Relaxed structures from a DFT study of N on O's site next to interstitial Cu in HfO2 (P21/c); on the O site with 3 Hf at a mean 2.08 Å

They can include metastable forms, forms that only their symmetry keeps from distorting, and reference structures, such as a clean host or a free molecule. Many lattices were held, and may come from another functional. Learned potentials proposed many of the starting structures, and made any amorphous part.

A supercell with the defect (1 Cu, 48 Hf, 1 N and 95 O atoms, charge +1, net moment 1 μB), relaxed in HSE06:
145
Lattice="-4.2489 10.3633 -5.2169 4.2489 10.3633 5.2169 11.0918 -5.1816 -5.2374" pbc="T T T"
Hf 7.515 5.448 -8.808
O 6.063 6.568 -7.88
O 6.6 3.841 -7.687
O 6.653 9.042 -7.724
O 8.477 0.873 -7.051
O 3.332 5.999 -7.006
O 8.395 6.004 -6.965
O 8.474 11.231 -7.035
Hf 5.045 4.952 -6.698
Hf 5.082 10.157 -6.75
Hf 7.311 2.38 -6.324
Hf 2.223 7.529 -6.305
Hf 7.284 7.582 -6.275
O 9.044 3.453 -6.078
O 9.01 -1.707 -6.041
O 3.894 3.435 -6.015
O 3.931 8.618 -6.044
O 9.023 8.63 -6.044
O -1.187 8.711 -6.025
O 5.751 1.262 -5.36
O 10.855 1.261 -5.351
O 10.844 6.445 -5.362
O 0.649 11.588 -5.368
O 10.86 11.628 -5.354
O 10.731 -3.916 -5.316
O 0.618 6.439 -5.328
O 5.722 6.429 -5.303
O 5.734 11.619 -5.337
O 1.137 9.09 -5.157
Cu -1.661 10.393 -5.193
O 6.21 3.921 -5.103
O 6.211 9.11 -5.104
O 8.064 1.745 -4.445
O 2.928 6.9 -4.413
O 8.026 6.935 -4.392
N -2.226 12.021 -4.386
O 2.937 12.092 -4.418
O 8.032 12.095 -4.42
Hf 9.737 -2.355 -4.153
Hf 9.785 2.82 -4.166
Hf 9.764 7.994 -4.15
Hf 4.65 2.803 -4.146
Hf -0.412 7.932 -4.13
Hf 4.65 7.981 -4.128
Hf -0.494 13.17 -4.14
Hf 4.66 13.17 -4.136
Hf 9.743 13.162 -4.148
Hf 6.927 0.227 -3.767
Hf 11.979 0.22 -3.704
Hf 1.77 5.376 -3.685
Hf 6.874 5.397 -3.696
Hf 11.992 5.402 -3.718
Hf 1.771 10.582 -3.705
Hf 6.868 10.578 -3.694
Hf 11.99 10.578 -3.718
Hf 6.875 15.753 -3.708
O -1.678 9.507 -3.468
O 8.623 -0.822 -3.448
O 3.489 4.315 -3.422
O 8.602 4.321 -3.445
O 3.474 9.491 -3.419
O 8.598 9.515 -3.439
O 3.476 14.673 -3.415
O 8.606 14.698 -3.425
O 5.342 1.316 -2.772
O 10.415 1.349 -2.735
O 0.198 6.511 -2.72
O 5.303 6.513 -2.711
O 10.42 6.518 -2.747
O 0.196 11.691 -2.733
O 5.298 11.694 -2.718
O 10.425 11.699 -2.75
O 5.303 16.868 -2.734
O 5.886 -1.384 -2.575
O 5.783 3.831 -2.506
O 0.661 3.862 -2.502
O 10.911 3.85 -2.525
O 0.641 9.022 -2.531
O 5.78 9.026 -2.498
O 10.903 9.03 -2.531
O 0.673 14.216 -2.495
O 5.787 14.197 -2.504
O 2.571 0.827 -1.757
O 7.596 0.851 -1.821
O 2.498 6.045 -1.802
O 7.607 6.028 -1.807
O 12.72 6.05 -1.824
O 2.497 11.229 -1.814
O 7.606 11.225 -1.803
O 2.515 16.443 -1.814
Hf 4.451 -0.233 -1.683
Hf 9.339 4.966 -1.553
Hf 9.334 10.15 -1.551
Hf -0.901 4.971 -1.529
Hf 4.225 4.964 -1.524
Hf 4.215 10.146 -1.527
Hf -0.911 10.179 -1.532
Hf -0.901 15.323 -1.526
Hf 4.222 15.323 -1.538
Hf 6.466 2.395 -1.084
Hf 11.548 2.376 -1.103
Hf 6.441 7.547 -1.092
Hf 1.33 7.559 -1.084
Hf 11.553 7.564 -1.113
Hf 1.331 12.745 -1.091
Hf 6.423 12.722 -1.078
Hf 1.308 17.9 -1.09
Hf 1.3 2.402 -1.041
O 3.038 3.457 -0.822
O 8.179 3.451 -0.819
O 13.274 3.45 -0.823
O 3.049 8.638 -0.806
O 8.169 8.622 -0.841
O 3.051 13.824 -0.803
O 4.868 6.436 -0.105
O 9.987 6.433 -0.142
O 4.87 11.605 -0.097
O 0.232 3.93 0.106
O 5.363 3.925 0.095
O 10.473 3.928 0.097
O 0.245 9.125 0.092
O 5.362 9.103 0.121
O 10.473 9.117 0.063
O 0.238 14.295 0.106
O 5.356 14.282 0.109
O 0.231 19.493 0.137
O 2.059 6.917 0.809
O 7.187 6.894 0.786
O 12.255 6.939 0.811
O 2.069 12.09 0.803
O 7.177 12.069 0.831
O 2.09 17.276 0.788
Hf 8.92 7.95 1.025
Hf 3.782 7.985 1.085
Hf 3.791 13.168 1.09
Hf 6.005 5.391 1.517
Hf 6.014 10.549 1.528
O 2.612 4.323 1.799
O 2.627 9.506 1.805
O 7.775 9.479 1.779
O 2.612 14.677 1.8
O 4.442 6.518 2.503
O 4.487 11.692 2.53
O 4.936 9.028 2.738
Hf 3.337 10.151 3.704
